Crystal; Space group; Theory; Magnetic moment [Bohr magnetons per atom]
Fe3Rh2PtNi2; Cm; DFT-r2SCAN; 1.6